First-principles data

formula, symmetry, case, method, remark, result
clean Ni(111), -, "N atom (in C6H18N3Ti; bonded to 2 C and Ti; one of 2 alike) of the adsorbed product of the step Ti(NMe2)4 → Ti(NMe2)3* + NMe2*, at a coverage of 1.20/nm²", r2SCAN ΔSCF on r2SCAN+rVV10 geometries, not checked against measurements; the product may have lower forms, "initial-state part of the N 1s shift (relative to N bonded to 2 C and Ti in gaseous Ti(NMe2)4, after adding the adsorbate-free surface's work function) 1.83 eV"
stack of two MoSSe monolayers with opposing dipoles (S-Mo-Se/Se-Mo-S) in the AbA BcB arrangement, -, "+2% in-plane biaxial strain, sites labeled bottom to top, uppercase for anions and lowercase for cations", rev-vdW-DF2, not checked against measurements, electrostatic potential step (vacuum above minus below) -48.3 mV; interlayer shear mode of rigid layers 19.5 cm-1; interlayer breathing mode of rigid layers 32.3 cm-1; splitting of the top two valence bands at K 56 meV; mean electrostatic potential at the upper layer's atoms minus the lower's -45.6 mV
In2O3 in the amorphous state, -, "O atom (bonded to 3 In at 2.14 to 2.15 Å), defect-free quenched configuration #7", r²SCAN, "such values missed their lab check; a learned potential made the glass; the sign means little, as η is near 1", quadrupole coupling C_Q of ¹⁷O 3.42 MHz; field-gradient asymmetry η 0.91
a free-standing (111) film of 6 cation layers cut from polar orthorhombic (Pca21) ZrO2, -, "polar axis c, 1×2 cell, with 2 × (OH⁻ added on the positive face and H⁺ added on the negative face), doped with 1 Si for Zr per 92 Å² cell, dopants in the outermost cation layer at the polarization's negative face", r2SCAN+rVV10, not checked against measurements, mean change on doping in the bond vectors of cation layer 1 (counted from the polarization's positive face) 0.00 Å; mean change on doping in the bond vectors of cation layer 2 (counted from the polarization's positive face) 0.00 Å; mean change on doping in the bond vectors of cation layer 3 (counted from the polarization's positive face) 0.01 Å; mean change on doping in the bond vectors of cation layer 4 (counted from the polarization's positive face) 0.03 Å; mean change on doping in the bond vectors of cation layer 5 (counted from the polarization's positive face) 0.10 Å; mean change on doping in the bond vectors of cation layer 6 (counted from the polarization's positive face) 0.30 Å
Rh, Fm-3m, Cd_Rh defect, optB86b-vdW on r2SCAN geometries, not checked against measurements, solution energy (against bulk Cd) 0.44 eV
cassiterite (SnO2), -, "Co_Sn defect, charge 0, 1 unpaired e⁻, defect conc. 1E20/cm³", r2SCAN + T-matrix and Boltzmann transport, this method missed its lab check; leaves out scattering by the defect's spin or reorientation, mean phonon-defect scattering rate (1.5 THz) 0.49 ns⁻¹; mean phonon-defect scattering rate (2 THz) 1.6 ns⁻¹; mean phonon-defect scattering rate (3 THz) 19 ns⁻¹; mean phonon-defect scattering rate (4 THz) 48 ns⁻¹; mean phonon-defect scattering rate (6 THz) 79 ns⁻¹; mean phonon-defect scattering rate (8 THz) 87 ns⁻¹
Ruddlesden-Popper-type Sr4Ti3O10 with zirconium substituting for 2 of the titanium atoms in 2 formula units, -, "lowest-energy arrangement found, stress-free, space group P21/c, axes of the ideal Ruddlesden-Popper cell with a ≤ b, single domain at 0 K, clamped strain", LDA, the same calculation in r2SCAN+rVV10 missed its lab check; the Ruddlesden-Popper cell can't hold tilts that may lower it; functionals disagree over twofold along one direction, mean static permittivity 94.3; static permittivity along a 128; static permittivity along b 128; static permittivity along c 26.7
AlN, P63mc, "substitutional Ni on the Al site at a mixed-type threading dislocation with b = a + c, Burgers vector b = 1/3⟨11-23⟩, ξ ∥ [0001], glide plane (1-100), most stable core structure found, defect spacing of 10.0 Å along the dislocation line", dielectric-dependent r2SCAN hybrid on r2SCAN geometries, the same calculation in r2SCAN missed its lab check in Si; may not be converged with the cell's size, "binding energy to the dislocation (positive if they attract, charge -1) 1.55 eV"
ordinary-density a-SiO2 constructed with a bond-switching algorithm, -, "one Cl2 molecule, at one cell's bottleneck, in a ring of 8 Si and 8 O atoms, centred 2.41 Å from the nearest atom of the undisturbed glass, closest contact Cl to O 2.65 Å", transition-state theory on r2SCAN+rVV10, not checked against measurements; the glass is a bond-switching model; uncertain by an order of magnitude or more; a real film may be far more permeable, "log10 of the permeability in mol/(m s Pa) (that cell's, dilute gas, 200 °C) -33.9; log10 of the permeability in mol/(m s Pa) (that cell's, dilute gas, 400 °C) -28.7; log10 of the permeability in mol/(m s Pa) (that cell's, dilute gas, 900 °C) -23.3"
reaction HCHO* → CH2* + O* on Ir(111) precovered with 1.9 hfac per nm², -, "1.61 nm² cell, hfac: hexafluoroacetylacetonate", optB88-vdW//rev-vdW-DF2, the same calculation in rev-vdW-DF2 missed its lab check on clean surfaces' barriers; any barrier to entering the layer is left out, energy of the transition state relative to the gas-phase reactant 0.16 eV
amorphous In-Ga oxide (In:Ga = 1:1), -, "O atom (bonded to 2 In and 1 Ga; to 3 In and 1 Ga without the defect; 2.86 Å from the defect) at interstitial H (charge -1; as a hydroxyl; nearest metals Ga at 2.5 Å, In at 2.5 Å, In at 2.7 Å, In at 2.7 Å and In at 2.8 Å)", LAK on r2SCAN geometries, "such values missed their lab check; a learned potential made the glass; it may ionize in a larger cell; metals trap two of the electrons, and in HSE06 such forms are almost never as stable as charge +1; includes a lasting rearrangement of the glass", quadrupole coupling C_Q of ¹⁷O -3.23 MHz
interstitial H near the interface of Al2O3 on Si(001), -, "6.3 Å into the amorphous Al2O3 from interface 1, the upper (001) face of Si against Al2O3, bonded to 1 O at charge +1, bonded to 2 Al at charge -1", TASK, one site in one model; includes a wider rearrangement of the stack; not converged with the cell's size; its depth differs with its charge; the same calculation in HSE06 missed its lab check, transition level above valence band of Si (+1/-1) 0.83 eV
anatase TiO2, I41/amd, "N on O's site next to Y on Ti's site, charge -1, spin 1/2, about C2v symmetry, nucleus: O with 3 Ti at 1.92 to 1.99 Å, 2.7 Å from the atom with the most spin, mean of 4 alike", HSE06, this charge is never the stable one, net p spin on the atom (in its PAW sphere) 0.032 electrons
amorphous gallium zinc oxide with an atomic Ga:Zn ratio of 1:5, -, O atom (of those within 4 Å) whose 1s level changes most at an O vacancy holding two H (charge 0), LAK on r2SCAN geometries, such values missed their lab check; a learned potential made the glass; most sites include a lasting rearrangement of the glass, size of the quadrupole coupling C_Q of ¹⁷O (mean over 8 sites) 3.62 MHz; size of the quadrupole coupling C_Q of ¹⁷O (lowest of 8 sites) 1.22 MHz; size of the quadrupole coupling C_Q of ¹⁷O (highest of 8 sites) 5.25 MHz; scatter (1σ) of the size of the quadrupole coupling C_Q of ¹⁷O (over 8 sites) 1.30 MHz; size of the quadrupole coupling C_Q of ¹⁷O (mean over the 3 sites where it's bonded to 1 Ga and 2 Zn) 4.39 MHz; size of the quadrupole coupling C_Q of ¹⁷O (mean over the 3 sites where it's bonded to 3 Zn) 4.12 MHz
"4H-SiC(0001), with one OH on each top Si atom", -, "ordered monolayer of the silanetriol C11H26O4Si (O-H* + R-Si(OH)3 → O-Si(OH)2R* + H2O, R = 11-hydroxyundecyl), 3.49 molecules per nm², 2 per cell", BEEF-vdW on rev-vdW-DF2 geometries, "this kind of calculation missed its lab check; on the hexagonally stacked one of this polytype's two terraces; such changes were mostly too negative; the silanes aren't cross-linked; the uncoated slab has two close forms, which differ in work function", "change in work function on coating (the step in the vacuum level, with no band bending) 1.36 eV"
monoclinic HfO2, P21/c, "S_O–Y_Hf, charge 0, spin 1/2, on the O site with 3 Hf at a mean 2.08 Å, about C1 symmetry, nucleus: Hf with 7 O at 2.06 to 2.27 Å and 1 S at 2.76 Å, 2.76 Å from the atom with the most spin", HSE06, this charge is never the stable one; the isotropic part lacks core polarization, principal ¹⁷⁷Hf hyperfine value (smallest in size) -9.90 MHz; principal ¹⁷⁷Hf hyperfine value (middle in size) -10.6 MHz; principal ¹⁷⁷Hf hyperfine value (largest in size) -11.1 MHz